{"compound": "gallium arsenide GaAs", "system": "Zn-on-Ga substitution adjacent to a Sn-on-Ga substitution, net charge 0 e", "method": "r2SCAN meta-GGA", "Bader charge of As (one atom 1.5 Å from the defect's centre) [e]": -0.66, "Bader charge of As (mean over 2 atoms 3.1 Å from the defect's centre) [e]": -0.67, "Bader charge of As (mean over 2 atoms 3.3 Å from the defect's centre) [e]": -0.67, "Bader charge of As (one atom 4.2 Å from the defect's centre) [e]": -0.67, "Bader charge of As (one atom 4.4 Å from the defect's centre) [e]": -0.67, "Bader charge of Ga (mean over 2 atoms 4.5 Å from the defect's centre) [e]": 0.67}